Computed values

unsaturated bond on a Si atom bonded to three N atoms, close to the interface of Si3N4 on the polar faces of GaN, 5.1 Å into the amorphous Si3N4 from interface 2, the N face, (000-1), of GaN against Si3N4, total charge 0, reaction: Si-H + H′2 → Si-H′ + HH′ by r²SCAN (remark: one path at one site in one model; a route with other bond changes is lower; only H's modes are counted; not checked against measurements) => zero-point correction to the forward barrier (with hydrogen) -0.095 eV, zero-point correction to the forward barrier (with deuterium) -0.067 eV, zero-point correction to the reverse barrier (with hydrogen) -0.095 eV, zero-point correction to the reverse barrier (with deuterium) -0.067 eV, zero-point correction to the reaction energy (with hydrogen) -0.001 eV, zero-point correction to the reaction energy (with deuterium) 0.000 eV
regular As-As bond near the Al2O3/As-terminated In0.5Ga0.5As(001) interface, 1.2 Å into the In0.5Ga0.5As from interface 2, the lower As-terminated (001) face of In0.5Ga0.5As against Al2O3, total charge +1, reaction: among the atoms of As-H-As, a step that breaks As-As and As-H and forms As-As and O-H by r²SCAN (remark: one path at one site in one model; a more direct path may be much lower; more than one step, with one saddle converged; only H's modes are counted; not checked against measurements) => zero-point correction to the forward barrier (with hydrogen) -0.077 eV, zero-point correction to the forward barrier (with deuterium) -0.054 eV, zero-point correction to the reverse barrier (with hydrogen) -0.183 eV, zero-point correction to the reverse barrier (with deuterium) -0.130 eV, zero-point correction to the reaction energy (with hydrogen) 0.106 eV, zero-point correction to the reaction energy (with deuterium) 0.075 eV
a Si dangling bond (backed by two Si and one O) near the interface of SiO2 on Si0.75Ge0.25(001) strained to Si, 0.7 Å into the Si0.75Ge0.25 from interface 2, total charge 0, reaction: Si-H → bare Si + H in a nearby bond by r²SCAN (remark: one path at one site in one model; only H's modes are counted; the same calculation in HSE06 missed its lab check) => zero-point correction to the forward barrier (with hydrogen) -0.071 eV, zero-point correction to the forward barrier (with deuterium) -0.050 eV, zero-point correction to the reverse barrier (with hydrogen) -0.045 eV, zero-point correction to the reverse barrier (with deuterium) -0.032 eV, zero-point correction to the reaction energy (with hydrogen) -0.026 eV, zero-point correction to the reaction energy (with deuterium) -0.018 eV
Si2N2O/Si(001) interface, Si dangling bond (backed by three Si, a centre of the Pb family) near the interface, 0.8 Å into the Si from interface 1, total charge +1, reaction: Si-H → bare Si + H in a nearby bond by r²SCAN (remark: one path at one site in one model; only H's modes are counted; the same calculation in HSE06 missed its lab check) => zero-point correction to the forward barrier (with hydrogen) -0.065 eV, zero-point correction to the forward barrier (with deuterium) -0.046 eV, zero-point correction to the reverse barrier (with hydrogen) -0.056 eV, zero-point correction to the reverse barrier (with deuterium) -0.040 eV, zero-point correction to the reaction energy (with hydrogen) -0.009 eV, zero-point correction to the reaction energy (with deuterium) -0.006 eV
vacant oxygen site near the boundary between amorphous Al2O3 and the (-201) face of β-phase Ga2O3, 1.1 Å into the amorphous Al2O3 from interface 1, total charge +2, reaction: H in the O vacancy + H on a nearby anion → the vacancy + H2 by r²SCAN (remark: one path at one site in one model; the reactants have a lower arrangement; the products have a lower arrangement; only H's modes are counted; not checked against measurements) => zero-point correction to the forward barrier (with hydrogen) -0.117 eV, zero-point correction to the forward barrier (with deuterium) -0.083 eV, zero-point correction to the reverse barrier (with hydrogen) -0.030 eV, zero-point correction to the reverse barrier (with deuterium) -0.021 eV, zero-point correction to the reaction energy (with hydrogen) -0.087 eV, zero-point correction to the reaction energy (with deuterium) -0.062 eV
regular Si-O bond near the interface of SiO2 on the polar faces of GaN, 1.3 Å into the amorphous SiO2 from interface 1, the Ga face, (0001), of GaN against SiO2, total charge 0, reaction: among the atoms of Si-O + H2, a step that breaks Ga-O and H-H and forms Ga-H and O-H by r²SCAN (remark: one path at one site in one model; a more direct path may be much lower; only H's modes are counted; not checked against measurements) => zero-point correction to the forward barrier (with hydrogen) 0.038 eV, zero-point correction to the forward barrier (with deuterium) 0.027 eV, zero-point correction to the reverse barrier (with hydrogen) -0.122 eV, zero-point correction to the reverse barrier (with deuterium) -0.086 eV, zero-point correction to the reaction energy (with hydrogen) 0.159 eV, zero-point correction to the reaction energy (with deuterium) 0.113 eV
Ge dangling bond with two Ge and one O back bonds near the Ge(001)/GeO2 interface, 0.9 Å into the Ge from interface 1, total charge +1, reaction: Ge-H → bare Ge + H in a nearby bond by r²SCAN (remark: one path at one site in one model; more than one step, with one saddle converged; a carrier stays in the bands, so the reacting atoms have another charge; only H's modes are counted; not checked against measurements) => zero-point correction to the forward barrier (with hydrogen) -0.069 eV, zero-point correction to the forward barrier (with deuterium) -0.049 eV, zero-point correction to the reverse barrier (with hydrogen) -0.040 eV, zero-point correction to the reverse barrier (with deuterium) -0.028 eV, zero-point correction to the reaction energy (with hydrogen) -0.029 eV, zero-point correction to the reaction energy (with deuterium) -0.020 eV
O vacancy near the amorphous HfO2/amorphous InGaZn4O7 interface, 2.7 Å into the amorphous InGaZn4O7 from interface 1, total charge +1, reaction: H in the O vacancy → the vacancy + H on a nearby anion by r²SCAN (remark: one path at one site in one model; the reactants have a lower arrangement; only H's modes are counted; not checked against measurements) => zero-point correction to the forward barrier (with hydrogen) -0.048 eV, zero-point correction to the forward barrier (with deuterium) -0.034 eV, zero-point correction to the reverse barrier (with hydrogen) -0.172 eV, zero-point correction to the reverse barrier (with deuterium) -0.121 eV, zero-point correction to the reaction energy (with hydrogen) 0.124 eV, zero-point correction to the reaction energy (with deuterium) 0.088 eV
an O vacancy near the interface of amorphous HfO2 on amorphous Al2O3, 5.5 Å into the amorphous HfO2 from interface 1, total charge +1, reaction: H in the O vacancy → the vacancy + H on a nearby anion by r²SCAN (remark: one path at one site in one model; only H's modes are counted; not checked against measurements) => zero-point correction to the forward barrier (with hydrogen) -0.016 eV, zero-point correction to the forward barrier (with deuterium) -0.011 eV, zero-point correction to the reverse barrier (with hydrogen) -0.147 eV, zero-point correction to the reverse barrier (with deuterium) -0.104 eV, zero-point correction to the reaction energy (with hydrogen) 0.131 eV, zero-point correction to the reaction energy (with deuterium) 0.093 eV
O vacancy near the amorphous Al2O3/amorphous InGaZn4O7 interface, 1.9 Å into the amorphous Al2O3 from interface 1, total charge +2, reaction: H in the O vacancy + H on a nearby anion → the vacancy + H2 by r²SCAN (remark: one path at one site in one model; the reactants have a lower arrangement; only H's modes are counted; not checked against measurements) => zero-point correction to the forward barrier (with hydrogen) -0.149 eV, zero-point correction to the forward barrier (with deuterium) -0.105 eV, zero-point correction to the reverse barrier (with hydrogen) -0.087 eV, zero-point correction to the reverse barrier (with deuterium) -0.062 eV, zero-point correction to the reaction energy (with hydrogen) -0.062 eV, zero-point correction to the reaction energy (with deuterium) -0.044 eV
O vacancy near the amorphous Al2O3/amorphous In3GaZn2O8 interface, 0.4 Å into the amorphous In3GaZn2O8 from interface 1, total charge +2, reaction: H in the O vacancy + H on a nearby anion → the vacancy + H2 by r²SCAN (remark: one path at one site in one model; only H's modes are counted; not checked against measurements) => zero-point correction to the forward barrier (with hydrogen) -0.158 eV, zero-point correction to the forward barrier (with deuterium) -0.112 eV, zero-point correction to the reverse barrier (with hydrogen) -0.053 eV, zero-point correction to the reverse barrier (with deuterium) -0.037 eV, zero-point correction to the reaction energy (with hydrogen) -0.106 eV, zero-point correction to the reaction energy (with deuterium) -0.075 eV
threefold-coordinated O with a dangling bond (bonded to three Hf) near the a-HfO2/monolayer-WS2 interface, 1.4 Å into the amorphous HfO2 from interface 2, total charge 0, reaction: O-H + H′2 → O-H′ + HH′ by r2SCAN+rVV10 (remark: one path at one site in one model; more than one step, with one saddle converged; only H's modes are counted; not checked against measurements) => zero-point correction to the forward barrier (with hydrogen) -0.042 eV, zero-point correction to the forward barrier (with deuterium) -0.030 eV, zero-point correction to the reverse barrier (with hydrogen) -0.042 eV, zero-point correction to the reverse barrier (with deuterium) -0.030 eV, zero-point correction to the reaction energy (with hydrogen) 0.000 eV, zero-point correction to the reaction energy (with deuterium) 0.000 eV
O vacancy near the amorphous HfO2/amorphous In2O3 interface, 0.3 Å into the amorphous In2O3 from interface 2, total charge +1, reaction: H in the O vacancy → the vacancy + H on a nearby anion by r²SCAN (remark: one path at one site in one model; the products have a lower arrangement; only H's modes are counted; not checked against measurements) => zero-point correction to the forward barrier (with hydrogen) -0.054 eV, zero-point correction to the forward barrier (with deuterium) -0.038 eV, zero-point correction to the reverse barrier (with hydrogen) -0.190 eV, zero-point correction to the reverse barrier (with deuterium) -0.134 eV, zero-point correction to the reaction energy (with hydrogen) 0.136 eV, zero-point correction to the reaction energy (with deuterium) 0.096 eV
Si dangling bond bonded to two O atoms and one Si atom near the interface between SiO2 and Si(110), 1.4 Å into the amorphous SiO2 from interface 1, total charge 0, reaction: Si-H → bare Si + H in a nearby bond by r²SCAN (remark: one path at one site in one model; the bonds that change differ from those named; a lower spin state wasn't relaxed; only H's modes are counted, with one too many at the saddle; the same calculation in HSE06 missed its lab check) => zero-point correction to the forward barrier (with hydrogen) -0.083 eV, zero-point correction to the forward barrier (with deuterium) -0.059 eV, zero-point correction to the reverse barrier (with hydrogen) -0.065 eV, zero-point correction to the reverse barrier (with deuterium) -0.046 eV, zero-point correction to the reaction energy (with hydrogen) -0.018 eV, zero-point correction to the reaction energy (with deuterium) -0.013 eV
a Si dangling bond (backed by two C and one N) near the interface of nitrided SiO2 on 4H-SiC(11-20), 0.6 Å into the 4H-SiC from interface 1, total charge 0, reaction: Si-F + H2O → Si-OH + HF by r²SCAN (remark: one path at one site in one model; an end point may not be fully relaxed; the reactants have a lower arrangement; only H's modes are counted, with one too many at the saddle; not checked against measurements) => zero-point correction to the forward barrier (with hydrogen) -0.128 eV, zero-point correction to the forward barrier (with deuterium) -0.090 eV, zero-point correction to the reverse barrier (with hydrogen) -0.088 eV, zero-point correction to the reverse barrier (with deuterium) -0.062 eV, zero-point correction to the reaction energy (with hydrogen) -0.040 eV, zero-point correction to the reaction energy (with deuterium) -0.029 eV
O vacancy near the interface of orthorhombic Hf0.5Zr0.5O2(100) on amorphous SiO2, 0.6 Å into the amorphous SiO2 from interface 1, total charge 0, reaction: among the atoms of the O vacancy + H2, a step that breaks Zr-H, Hf-H and Si-H and forms Zr-H, Hf-H and Si-H by r²SCAN (remark: one path at one site in one model; a more direct path may be much lower; only H's modes are counted; not checked against measurements) => zero-point correction to the forward barrier (with hydrogen) -0.054 eV, zero-point correction to the forward barrier (with deuterium) -0.038 eV, zero-point correction to the reverse barrier (with hydrogen) -0.054 eV, zero-point correction to the reverse barrier (with deuterium) -0.038 eV, zero-point correction to the reaction energy (with hydrogen) 0.000 eV, zero-point correction to the reaction energy (with deuterium) 0.000 eV
trivalent Si center back-bonded to two Si atoms and one O atom near the interface of Si(001)/SiO2/HfO2, 0.5 Å into the Si from interface 4, the lower (001) face of Si against SiO2, total charge 0, reaction: Si-H → bare Si + H in a nearby bond by r²SCAN (remark: one path at one site in one model; the bonds that change differ from those named; only H's modes are counted; the same calculation in HSE06 missed its lab check) => zero-point correction to the forward barrier (with hydrogen) -0.058 eV, zero-point correction to the forward barrier (with deuterium) -0.041 eV, zero-point correction to the reverse barrier (with hydrogen) -0.065 eV, zero-point correction to the reverse barrier (with deuterium) -0.046 eV, zero-point correction to the reaction energy (with hydrogen) 0.007 eV, zero-point correction to the reaction energy (with deuterium) 0.005 eV
O vacancy near the interface of m-HfO2(001) on a-SiO2, 0.5 Å into the monoclinic HfO2 from interface 2, total charge +1, reaction: H in the O vacancy → the vacancy + H on a nearby anion by r²SCAN (remark: one path at one site in one model; only H's modes are counted; not checked against measurements) => zero-point correction to the forward barrier (with hydrogen) -0.073 eV, zero-point correction to the forward barrier (with deuterium) -0.051 eV, zero-point correction to the reverse barrier (with hydrogen) -0.140 eV, zero-point correction to the reverse barrier (with deuterium) -0.099 eV, zero-point correction to the reaction energy (with hydrogen) 0.067 eV, zero-point correction to the reaction energy (with deuterium) 0.047 eV
an O vacancy near the interface of amorphous HfO2 on amorphous InGaZnO4, 2.4 Å into the amorphous InGaZnO4 from interface 1, total charge +1, reaction: H in the O vacancy → the vacancy + H on a nearby anion by r²SCAN (remark: one path at one site in one model; the products have a lower arrangement; only H's modes are counted; not checked against measurements) => zero-point correction to the forward barrier (with hydrogen) -0.052 eV, zero-point correction to the forward barrier (with deuterium) -0.037 eV, zero-point correction to the reverse barrier (with hydrogen) -0.170 eV, zero-point correction to the reverse barrier (with deuterium) -0.120 eV, zero-point correction to the reaction energy (with hydrogen) 0.118 eV, zero-point correction to the reaction energy (with deuterium) 0.083 eV
an O vacancy near the interface of amorphous HfO2 on amorphous In3GaZn2O8, 1.4 Å into the amorphous HfO2 from interface 2, total charge +2, reaction: H in the O vacancy + H on a nearby anion → the vacancy + H2 by r²SCAN (remark: one path at one site in one model; the H2 is bound to the site; an end point may not be fully relaxed; may include a change elsewhere in the stack; the path dips below its start; only H's modes are counted; not checked against measurements) => zero-point correction to the forward barrier (with hydrogen) -0.101 eV, zero-point correction to the forward barrier (with deuterium) -0.071 eV, zero-point correction to the reverse barrier (with hydrogen) -0.023 eV, zero-point correction to the reverse barrier (with deuterium) -0.016 eV, zero-point correction to the reaction energy (with hydrogen) -0.078 eV, zero-point correction to the reaction energy (with deuterium) -0.055 eV
Ga DB backed by three N atoms near the GaN(0001)/HfO2 interface, 0.7 Å into the GaN from interface 1, the Ga face, (0001), of GaN against HfO2, total charge +1, reaction: Ga-H + H on an anion → bare Ga + H2 by r²SCAN (remark: one path at one site in one model; only H's modes are counted; not checked against measurements) => zero-point correction to the forward barrier (with hydrogen) -0.142 eV, zero-point correction to the forward barrier (with deuterium) -0.100 eV, zero-point correction to the reverse barrier (with hydrogen) -0.018 eV, zero-point correction to the reverse barrier (with deuterium) -0.013 eV, zero-point correction to the reaction energy (with hydrogen) -0.123 eV, zero-point correction to the reaction energy (with deuterium) -0.087 eV
O vacancy near the amorphous Al2O3/amorphous InGaZnO4 interface, 1.5 Å into the amorphous InGaZnO4 from interface 1, total charge +2, reaction: H in the O vacancy + H on a nearby anion → the vacancy + H2 by r²SCAN (remark: one path at one site in one model; the products have a lower arrangement; only H's modes are counted; not checked against measurements) => zero-point correction to the forward barrier (with hydrogen) -0.094 eV, zero-point correction to the forward barrier (with deuterium) -0.066 eV, zero-point correction to the reverse barrier (with hydrogen) 0.008 eV, zero-point correction to the reverse barrier (with deuterium) 0.006 eV, zero-point correction to the reaction energy (with hydrogen) -0.102 eV, zero-point correction to the reaction energy (with deuterium) -0.072 eV
an O vacancy near the interface of amorphous SiO2 on amorphous InGaZnO4, 0.1 Å into the amorphous SiO2 from interface 2, total charge 0, reaction: the O vacancy + H2 → 2 H on its cations by r²SCAN (remark: one path at one site in one model; only H's modes are counted; not checked against measurements) => zero-point correction to the forward barrier (with hydrogen) -0.033 eV, zero-point correction to the forward barrier (with deuterium) -0.023 eV, zero-point correction to the reverse barrier (with hydrogen) -0.026 eV, zero-point correction to the reverse barrier (with deuterium) -0.018 eV, zero-point correction to the reaction energy (with hydrogen) -0.007 eV, zero-point correction to the reaction energy (with deuterium) -0.005 eV
O vacancy near the interface of Hf0.5Zr0.5O2/SiO2 on the (001) surface of Si, 0.1 Å into the amorphous SiO2 from interface 2, the first interface of SiO2 with Hf0.5Zr0.5O2, total charge +2, reaction: H in the O vacancy + H on a nearby anion → the vacancy + H2 by r²SCAN (remark: one path at one site in one model; only H's modes are counted, with one too many at the saddle; not checked against measurements) => zero-point correction to the forward barrier (with hydrogen) -0.080 eV, zero-point correction to the forward barrier (with deuterium) -0.057 eV, zero-point correction to the reverse barrier (with hydrogen) 0.036 eV, zero-point correction to the reverse barrier (with deuterium) 0.025 eV, zero-point correction to the reaction energy (with hydrogen) -0.116 eV, zero-point correction to the reaction energy (with deuterium) -0.082 eV
O vacancy near the amorphous Al2O3/amorphous InGa3Zn2O8 interface, 6.7 Å into the amorphous InGa3Zn2O8 from interface 2, total charge +1, reaction: H in the O vacancy → the vacancy + H on a nearby anion by r²SCAN (remark: one path at one site in one model; an end point may not be fully relaxed; more than one step, with one saddle converged; the path dips below its end; the products have a lower arrangement; only H's modes are counted; not checked against measurements) => zero-point correction to the forward barrier (with hydrogen) -0.049 eV, zero-point correction to the forward barrier (with deuterium) -0.034 eV, zero-point correction to the reverse barrier (with hydrogen) -0.170 eV, zero-point correction to the reverse barrier (with deuterium) -0.120 eV, zero-point correction to the reaction energy (with hydrogen) 0.122 eV, zero-point correction to the reaction energy (with deuterium) 0.086 eV
unsaturated bond on a Ga atom bonded to three N atoms, close to the interface of Si3N4 on the polar faces of Al0.25Ga0.75N, 0.6 Å into the Al0.25Ga0.75N from interface 1, the metal face, (0001), of Al0.25Ga0.75N against Si3N4, total charge 0, reaction: Ga• + H2O → Ga-OH + H by r²SCAN (remark: one path at one site in one model; the bonds that change differ from those named; a higher saddle may be missing; the products have a lower arrangement; only H's modes are counted; not checked against measurements) => zero-point correction to the forward barrier (with hydrogen) -0.242 eV, zero-point correction to the forward barrier (with deuterium) -0.171 eV, zero-point correction to the reverse barrier (with hydrogen) -0.042 eV, zero-point correction to the reverse barrier (with deuterium) -0.030 eV, zero-point correction to the reaction energy (with hydrogen) -0.200 eV, zero-point correction to the reaction energy (with deuterium) -0.142 eV
dangling bond of Ge3≡Ge• type near the Ge(001)/HfO2 interface, 0.7 Å into the Ge from interface 2, the lower (001) face of Ge against HfO2, total charge 0, reaction: Ge• + H2 → Ge-H + H by r²SCAN (remark: one path at one site in one model; the released atom ends up bonded, not free; an end point may not be fully relaxed; more than one step, with one saddle converged; the path dips below its end; only H's modes are counted; not checked against measurements) => zero-point correction to the forward barrier (with hydrogen) -0.162 eV, zero-point correction to the forward barrier (with deuterium) -0.115 eV, zero-point correction to the reverse barrier (with hydrogen) -0.128 eV, zero-point correction to the reverse barrier (with deuterium) -0.090 eV, zero-point correction to the reaction energy (with hydrogen) -0.035 eV, zero-point correction to the reaction energy (with deuterium) -0.025 eV
Si dangling bond (Ge, O, Si back bonds) near the interface in HfO2/SiO2/Si0.75Ge0.25(001) strained to match Si, 0.6 Å into the Si0.75Ge0.25 from interface 1, the upper (001) face of Si0.75Ge0.25 against SiO2, total charge 0, reaction: Si-H + HF → Si-F + H2 by r²SCAN (remark: one path at one site in one model; only H's modes are counted; not checked against measurements) => zero-point correction to the forward barrier (with hydrogen) -0.082 eV, zero-point correction to the forward barrier (with deuterium) -0.058 eV, zero-point correction to the reverse barrier (with hydrogen) 0.081 eV, zero-point correction to the reverse barrier (with deuterium) 0.057 eV, zero-point correction to the reaction energy (with hydrogen) -0.163 eV, zero-point correction to the reaction energy (with deuterium) -0.115 eV
Si dangling bond with two Si and one O back bonds near the Si(001)/Al2O3 interface, 0.6 Å into the Si from interface 1, the upper (001) face of Si against Al2O3, total charge 0, reaction: Si-H + H′2 → Si-H′ + HH′ by r²SCAN (remark: one path at one site in one model; only H's modes are counted; the same calculation in HSE06 missed its lab check) => zero-point correction to the forward barrier (with hydrogen) -0.022 eV, zero-point correction to the forward barrier (with deuterium) -0.015 eV, zero-point correction to the reverse barrier (with hydrogen) -0.021 eV, zero-point correction to the reverse barrier (with deuterium) -0.015 eV, zero-point correction to the reaction energy (with hydrogen) 0.000 eV, zero-point correction to the reaction energy (with deuterium) 0.000 eV
near-interface N dangling bond back-bonded to two Al and one Ga for SiO2 on polar Al0.25Ga0.75N faces, 0.8 Å into the Al0.25Ga0.75N from interface 2, the N face, (000-1), of Al0.25Ga0.75N against SiO2, total charge 0, reaction: N• + H2 → N-H + H by r²SCAN (remark: one path at one site in one model; only H's modes are counted; not checked against measurements) => zero-point correction to the forward barrier (with hydrogen) -0.063 eV, zero-point correction to the forward barrier (with deuterium) -0.044 eV, zero-point correction to the reverse barrier (with hydrogen) -0.045 eV, zero-point correction to the reverse barrier (with deuterium) -0.032 eV, zero-point correction to the reaction energy (with hydrogen) -0.018 eV, zero-point correction to the reaction energy (with deuterium) -0.013 eV
near-interface N dangling bond back-bonded to two Si for Si4O5N2 on Si(001), 3.7 Å into the amorphous Si4O5N2 from interface 2, total charge 0, reaction: N• + H2 → N-H + H by r²SCAN (remark: one path at one site in one model; the reactants have a lower arrangement; only H's modes are counted; not checked against measurements) => zero-point correction to the forward barrier (with hydrogen) -0.082 eV, zero-point correction to the forward barrier (with deuterium) -0.058 eV, zero-point correction to the reverse barrier (with hydrogen) -0.050 eV, zero-point correction to the reverse barrier (with deuterium) -0.036 eV, zero-point correction to the reaction energy (with hydrogen) -0.032 eV, zero-point correction to the reaction energy (with deuterium) -0.022 eV
O vacancy near the amorphous Al2O3/amorphous SiO2 interface, 0.6 Å into the amorphous Al2O3 from interface 1, total charge +2, reaction: H in the O vacancy + H on a nearby anion → the vacancy + H2 by r²SCAN (remark: one path at one site in one model; the H2 is bound to the site; only H's modes are counted; not checked against measurements) => zero-point correction to the forward barrier (with hydrogen) -0.157 eV, zero-point correction to the forward barrier (with deuterium) -0.111 eV, zero-point correction to the reverse barrier (with hydrogen) -0.045 eV, zero-point correction to the reverse barrier (with deuterium) -0.032 eV, zero-point correction to the reaction energy (with hydrogen) -0.112 eV, zero-point correction to the reaction energy (with deuterium) -0.079 eV